[PBEsol] HfZr2C3, (10-10) film, about 11 Å thick ({211} on the underlying cubic axes), with Si for the outermost C: D(E) averaged from about 0.2 eV below to about 0.2 eV above EF = 0.403 states/eV per atom